Calculated properties

| Formula | Space group | Case | Functional | Remark | Result |
|---|---|---|---|---|---|
| monoclinic ZrO2 | P21/c | Mg on Zr's site next to Ta on Zr's site, charge -2, spin 1/2, about C1 symmetry, nucleus: Ta with 7 O at 2.00 to 2.25 Å, part of the defect and with the most spin | DD-PBE0 on HSE06 geometries | transition-metal guests' couplings missed their lab check; the orbital term is left out, and may be large; the isotropic part lacks core polarization | axial ¹⁸¹Ta hyperfine coupling b (A∥ = a + 2b) -62.6 MHz |
| the gas-phase protolysis SiHCl3 + PH3 → PH2SiCl3 + H2 | - | - | CCSD(T)//ωB97X-D3(BJ) | - | reaction enthalpy at 298 K -7.7 kJ/mol |
| a single Ni adatom on Pt(111) under 1.5% of biaxial compression | - | - | transition-state theory on PBEsol with r²SCAN+rVV10's prefactor | not checked against measurements | rate per path of hopping in the easiest direction (25 °C) 2.4e+08 s⁻¹; rate per path of hopping in the easiest direction (100 °C) 1.6e+09 s⁻¹; rate per path of hopping in the easiest direction (250 °C) 1.4e+10 s⁻¹; rate per path of hopping in the easiest direction (400 °C) 4.6e+10 s⁻¹ |
| 4H-SiC | P63mc, #186 | C_i-H_i associate, net spin 1 μB at charge 0 and 0 μB at charge -1, in a metastable form at charge -1 | HSE06 hybrid DFT | - | mass-weighted displacement ΔQ between the charge states (0/-1) 0.60 amu^½ Å; largest displacement of an atom between the charge states (0/-1) 0.05 Å |